Simulation summary

We ran r²SCAN on V_Se-mediated S_Se diffusion in zinc-blende ZnSe (charge state +2) and found that its migration barrier for 3D diffusion is 1.81 eV and its energy at the top of the highest solute-atom jump is 1.81 eV.